Simulation summary

nickel impurity at the CSL Σ9 (221)[1-10] symmetric tilt boundary in fcc copper, substituting on the most compressed Cu site, one solute atom per 0.77 nm² by DFT (r2SCAN) (remark: this method missed its lab check) => E_seg vs. substitutional solute in bulk Cu (E_seg < 0: segregation favored) 0.00 eV